SevenNet-l3i5 (machine-learned potential) gives RuGa2 (space group Fddd) (+1% biaxial strain in the (001) plane) a volume per atom of 14.6 Å³ per atom. PET-OMAD-S (machine-learned potential) predicts that YSbS (space group P4/nmm) has a ΔEf of -1.47 eV/atom.